With EAM (force field), we obtain for gamma′-Ni3Al (#221) (+2% uniaxial strain along [001], other dimensions held) (remark: without LO-TO splitting) a highest Γ-point phonon frequency of 368 cm^-1.
Calculations on GaAlNP (R3m) (+1% biaxial strain in the (0001) plane) with BLYP+D3(BJ) yield a strain energy E_s of 2.001 meV/atom and an average of the two in-plane principal stresses (tension taken as positive) of 1.958 GPa.
With MS-PBEl, we obtain for Ta4Rh3 (#191) a formation energy of -0.42 eV/atom.
With HSE06, we obtain for beta-SrBr2 a computed E_g of 5.16 eV.